Task: estimate the HSE06 hybrid DFT result for a sheet of ZrSe2.
Answer: ionisation energy 6.0 eV

Q: What does DFT (PBE) give for a nanosheet of SnGeSb4Te8 (both in-plane lattice constants changed by +4%)?
A: The ionisation energy is 4.9 eV.